Task: estimate the MACE-MPA-0 (machine-learned potential) result for AgAs₂ (I4/mcm).
Answer: E − E(Pnnm) 140.0 meV/atom

Task: estimate the TASK result for rutile hafnium oxide (uniaxially strained by -2% along [100]).
Answer: calculated band gap Eg 5.6 eV
As measured, unstrained HfO2 (phase not stated) has a band gap of 5.9 eV.

Q: What does GFN1-xTB (tight binding) give for AlB3N4 (Imm2) (at 6 GPa)?
A: The volume per atom is 9 Å³ per atom.

Q: What does PBEsol give for AgI₂Rb (P-3m1) (2 GPa)?
A: The calculated band gap Eg is 2.2 eV.

Q: What does LDA give for Si₄TiZr (Pmmn) (+3% equibiaxial strain in (010))?
A: The volume per atom is 16 Å³ per atom.

Q: What does SevenNet-l3i5 (machine-learned potential) give for InN₃ScY (P3m1)?
A: The formation energy per atom is -1.1 eV/atom.

Q: What does PBEsol give for Ge₃Ni₄Si (Pm) ([001]–[010] shear strain: +1.2%)?
A: The DOS within ~0.2 eV of EF is 0.271 states/eV per atom, the strain energy per atom is 0.504 meV/atom and the shear stress τ is 1.085 GPa.

Q: What does r2SCAN give for samarium arsenate (I4₁/a)?
A: The calculated band gap Eg is 0.0 eV.